Computed values

Q: What does DFT (PBE) give for La3AlC [Pm-3m]?
A: The density of states within about 0.2 eV of the Fermi level is 0.789 states/eV per atom, the shear modulus (Hill average) is 35.80 GPa, the Young's modulus (Hill average) is 88.68 GPa, the elastic constant C11 is 105.1 GPa, the elastic constant C12 is 32.29 GPa and the elastic constant C44 is 35.39 GPa.

Q: What does DFT (PBE) give for Cu₂Ni₃Sn₂ [Cm] (+1.2% isotropic strain within the (100) plane)?
A: The density of states within about 0.2 eV of the Fermi level is 0.619 states/eV per atom, the energy relative to the unstrained cell is 0.885 meV/atom and the mean in-plane stress, positive in tension is 0.806 GPa.

Task: estimate the r2SCAN+rVV10 result for SnMoSe4 [P3m1] (at 4 GPa) (remark: doubtful).
Answer: density of states within about 0.2 eV of the Fermi level 0.209 states/eV per atom

Q: What does DFT (PBEsol) give for Zr₂NbCN₂ [Imm2]?
A: The density of states within about 0.2 eV of the Fermi level is 0.330 states/eV per atom.

Q: What does DFT (PBEsol) give for BaSrInBiSe₆ [F-43m]?
A: The density of states within about 0.2 eV of the Fermi level is 0.673 states/eV per atom.

Task: estimate the r2SCAN meta-GGA result for Ta₄Ru₂N₃ [C2/m] (with the lattice vectors of Ta₄Nb₂N₃).
Answer: density of states within about 0.2 eV of the Fermi level 0.628 states/eV per atom

Task: estimate the PBE+D3 result for antiperovskite La₃InN [Pm-3m] (P = 1 GPa).
Answer: density of states within about 0.2 eV of the Fermi level 0.514 states/eV per atom

Task: estimate the r2SCAN meta-GGA result for stumpflite (PtSb) (initial space group P63/mmc).
Answer: density of states within about 0.2 eV of the Fermi level 0.432 states/eV per atom and mean Fermi velocity 8.119 10⁵ m/s

Q: What does DFT (PBE) give for FePtNi6 [P4/mmm] (+2.25% shear strain between [100] and [001])?
A: The density of states within about 0.2 eV of the Fermi level is 1.184 states/eV per atom, the spin polarisation near the Fermi level is -65.30 % and the largest spin moment on one atom is 2.899 μB.

Task: estimate the PW91 result for ScGaAs₂ [R-3m].
Answer: density of states within about 0.2 eV of the Fermi level 0.435 states/eV per atom and mean Fermi velocity 4.904 10⁵ m/s

Q: What does rSCAN give for Zr2CuZnSi4 [P-4m2]?
A: The density of states within about 0.2 eV of the Fermi level is 0.140 states/eV per atom.

Task: estimate the optB88-vdW result for Ti₃Mo₃Al₄ [Amm2] ([001]–[100] shear strain: +2.25%).
Answer: density of states within about 0.2 eV of the Fermi level 0.465 states/eV per atom, energy relative to the unstrained cell 2.821 meV/atom and shear stress 2.539 GPa

Task: estimate the GFN1-xTB (tight binding) result for LiMo₃S₆ [P-3m1] (P = 1.5 GPa).
Answer: density of states within about 0.2 eV of the Fermi level 0.649 states/eV per atom

Q: What does DFT (PBE) give for ZrCd2 [I4/mmm] (+1.5% biaxial strain in the (001) plane)?
A: The density of states within about 0.2 eV of the Fermi level is 0.692 states/eV per atom, the mean Fermi velocity is 4.969 10⁵ m/s, the energy relative to the unstrained cell is 2.698 meV/atom and the mean in-plane stress, positive in tension is 1.283 GPa.

Q: What does DFT (PBEsol) give for layered perovskite Sr2MoO4 [I4/mmm]?
A: The density of states within about 0.2 eV of the Fermi level is 0.354 states/eV per atom.

Task: estimate the DFT (PBEsol) result for Fe2O3 [R-3c] (+3% biaxial strain in the (0001) plane, other dimensions held) (remark: doubtful: the average over energy may be far from the value at the Fermi level itself, and can even change the other way).
Answer: density of states within about 0.2 eV of the Fermi level 0.887 states/eV per atom